β1-Cu$_3$Al, uniaxially strained by -1% along [001]; PET-OMAD-S (machine-learned potential); lowest q = 0 optical phonon frequency ν$_{opt}$ (minus sign if imaginary) 152.6 cm^-1
Mg$_2$ZnAs$_2$ (#156), -2.25% biaxial strain in (0001), no Poisson relaxation; DFT-HSE06; theoretical E$_g$ 1.2 eV
KMgRhCl6 (P312), on the lattice of RbMgRhCl6; evGW0@PBEsol; theoretical E$_g$ 4.5 eV
full-Heusler Ba$_2$AuSb, +1.5% biaxial strain parallel to (001); PET-OMat-S+D3(BJ) (machine-learned potential); E$_{strain}$ 3.350 meV atom⁻¹; half-trace of the in-plane stress tensor (compression negative) 1.026 GPa
Li$_2$CdPbBr$_6$ (#146); DFT (LDA); orientationally averaged effective hole mass (harmonic average) 1.312 m_e
SnSi3 (P3m1), -0.75% biaxial strain in the (0001) plane; GFN1-xTB (tight binding); atomic volume 24 Å³ per atom
RbScO$_2$ (#166); DFT-PBEsol (remark: without LO-TO splitting); highest phonon wavenumber at q = 0 (without LO–TO splitting) 512 cm^-1
FeSnSi (#139); DFT-PBEsol; density of states within about 0.4 eV of the Fermi energy 0.566 states/eV per atom; spin polarization near the Fermi level 19.61 %; Voigt–Reuss–Hill shear modulus 86.80 GPa; Hill-averaged Young's modulus 214.6 GPa; ω$_{max}$(Γ) of the simulation cell 415.4 cm^-1; largest on-site spin moment 0.252 Bohr magnetons